DFT results

We ran transition-state theory on RPBE//r2SCAN+rVV10 on the etch step Cl2(g) → Cl (on a further Si) + Cl (on a further Si and its neighbour Si), with the surface's Si-Si parted (the first reaction of Cl2 near the C-Si dimer bond of (*Si)2(*SiCl)CCl; C in place of the reacting Si atom) on Si(100)-(2×1):Cl with one Cl per dimer atom (periodic slab with a lateral area of 1.18 nm²) (remark: r2SCAN+rVV10 missed its lab check on barriers; a higher saddle may lie on the way; a lower path may exist; another bond may react more easily) and found that its log10 of the rate of crossing the barrier in s⁻¹ (from the gas at 1 Torr, per free site, 25 °C) is -24.8, its log10 of the rate of crossing the barrier in s⁻¹ (from the gas at 1 Torr, per free site, 250 °C) is -13.2 and its log10 of the rate of crossing the barrier in s⁻¹ (from the gas at 1 Torr, per free site, 600 °C) is -6.9.

We ran transition-state theory on r2SCAN+rVV10 on the etch step F2(g) → F (on a further Si) + F (on the site's neighbour Ge and a further Ge), with the surface's Ge-Ge parted (the first reaction of F2 near the Si-Ge back bond of (*Ge)2(*GeF)SiF) on F-terminated Si0.5Ge0.5(100)-(2×1) with one F per dimer atom (at a site with one Si that starts bonded to F at 1.59, Ge at 2.38, Ge at 2.39 and Ge at 2.46 Å, 1.22 nm² cell) (remark: this method missed its lab check on barriers; another bond may react more easily; one random arrangement of the alloy) and found that its log10 of the rate of crossing the barrier in s⁻¹ (from the gas at 1 Torr, per free site, 250 °C) is 4.5 and its log10 of the rate of crossing the barrier in s⁻¹ (from the gas at 1 Torr, per free site, 600 °C) is 4.0.